Simulation summary

r2SCAN run on Ti3Co2Au intermetallic (P4/mmm) finished: computed band gap = 0.0 eV
HSE06 run on NiPd3 intermetallic (Pm-3m) finished: computed band gap = 0.0 eV
HSE06 run on SbAsO4 (P2_1/c) finished: computed band gap = 4.2 eV
r2SCAN run on Sc2AgAl3 intermetallic (Fmmm) finished: computed band gap = 0.0 eV
GW (G0W0 from r2SCAN) run on lanthanum silver oxysulfide (LaAgOS) (P4/nmm) finished: computed band gap = 2.5 eV
r2SCAN+rVV10 run on köttigite (Zn3(AsO4)2·8H2O) finished: computed band gap = 4.0 eV
HSE06 run on LiPb2InO6 (R3) finished: computed band gap = 1.6 eV
HSE06 run on calcium actinium osmium oxide CaAcOsO6 (P312) finished: computed band gap = 0.8 eV